First-principles data

SevenNet-l3i5 (machine-learned potential) run on Ni2Cu3Al3 [P-62m] finished: lowest zone-centre optic mode frequency (negative when imaginary) = 70.79 cm⁻¹
DFT-r2SCAN run on Na₄SrAs₂ [R-3m, no. 166] finished: calculated band-gap energy = 1.04 eV
DFT-r2SCAN run on V₂Ga [I4/mmm, no. 139] finished: formation energy = -0.25 eV per atom
PBEsol+DMFT run on PtIrCu₂ [Fm-3m, no. 225], lattice fixed to that of PtAgCu₂ finished: largest persistent d-electron local moment in the paramagnet = 0.029 μ_B, largest equal-time local magnetic moment of any d shell = 0.417 μ_B, quasi-particle mass in units of the bare band mass = 1.007